Simulation summary

At the linear response in r²SCAN level, Y2SbSe [Pmmn] shows a λ_e-ph of 0.39.